* ZnK4P2 (C2221, orthorhombic): DFT-r2SCAN formation energy from the elements -0.5 eV/atom
* ordered PbHf0.5Ti0.5O3 (R3m, rhombohedral): DFT (LDA) (remark: doubtful: it includes the strain energy of another functional's geometry) formation energy from the elements -2.7 eV/atom